Compound  Symmetry  Case  Method  Remark  Result  measured
CoZnSn  Ama2  (100) surface, 10.3 Å film  r²SCAN+rVV10  -  near-Fermi-level density of states (DOS, window half-width ≈ 0.2 eV) 0.607 states/eV per atom  -
trigonal MgCd3STe3  No. 156  Se-on-S substitution (Se_S), on 1 of 4 sublattice sites  r2SCAN  -  calculated max. energy gap near EF 1.335 eV; calculated E_gap (HOMO-LUMO) 1.335 eV  -
Hg2Zn3Se2Te3  R3m  (11-20) surface, 6.5 Å film  HSE06  -  mean nearest-neighbor separation 2.537 Å; film thickness (nucleus to nucleus) 4.677 Å; min. internuclear distance 2.392 Å  -
cubic MgNbRuAl  No. 216  (110) surface plane, t_film = 4.4 Å  WC  -  vacuum work function 3.78 eV  -
ZrTa5Ru6  P2/m  (001) surface, 20.4 Å film  r²SCAN+SOC  -  near-Fermi-level density of states (DOS, window half-width ≈ 0.2 eV) 0.646 states/eV per atom  -
hexagonal SrAu6Ga4  No. 187  neutral vacancy on the Au sublattice (V_Au) (4-fold site), simulation box of 33 atoms  HSE06  -  near-Fermi-level density of states (DOS, window half-width ≈ 0.4 eV) 0.304 states/eV per atom  -
tetragonal BaFeP  No. 129  (100) surface plane, t_film = 5.7 Å  r²SCAN+SOC  -  E_surf 0.79 J/m2  -
tetragonal La2Cu4Ga3Sn  No. 115  neutral Sn-on-Ga antisite (Sn_Ga) (4-fold site), simulation box of 30 atoms  HISS  -  near-Fermi-level density of states (DOS, window half-width ≈ 0.4 eV) 0.403 states/eV per atom  -
hexagonal Mg3Pd2Ag3  No. 189  -  r²SCAN+SOC  -  near-Fermi-level density of states (DOS, window half-width ≈ 0.2 eV) 0.326 states/eV per atom  -
diamond cubic Si  Fd-3m  (311) surface, 6.6 Å film, hydrogen-capped  LAK  doubtful: it includes the strain energy of another functional's geometry  excess energy per unit surface area vs. the bulk and free H2 molecules 0.251 J/m2  -
monoclinic Mo4As3P  No. 6  -  PBEsol  -  polycrystalline longitudinal sound velocity 6.194 km s⁻¹; polycrystalline transverse sound velocity 3.395 km s⁻¹; Debye temperature derived from elastic moduli 452.5 K  -
tetragonal HgZn2Te3  No. 119  -  PET-MAD-S 1.6 (machine-learned potential)  -  ΔHf -0.46 eV atom⁻¹  -
α-ZrI2  No. 11  2D form, 2-layer slab  HSE06+D3  -  calculated Eg (direct) 0.856 eV  bulk ZrI2 (α (β-MoTe2 type), P21/m): band gap 0.1 eV (approximate, electrical)
Ga3Al5As8  Pmm2  Sn substituting for Ga (site 2 of 2), 1 in 6  vdW-DF3-opt1  -  calculated max. energy gap near EF 0.880 eV; calculated E_gap (HOMO-LUMO) 0.000 eV  -
tetragonal Si2C  No. 141  Ge-on-C substitution (Ge_C), on 1 of 10 sublattice sites  HSE06  -  near-Fermi-level density of states (DOS, window half-width ≈ 0.4 eV) 0.074 states/eV per atom  -
LaNiO3  R-3c  Cr substituting for Ni, 1 in 8  r²SCAN+rVV10  -  near-Fermi-level density of states (DOS, window half-width ≈ 0.4 eV) 0.170 states/eV per atom; DOS spin polarization near EF 93.35 %; net μ_spin per cell 10 Bohr magnetons; maximum local spin moment 2.007 Bohr magnetons  -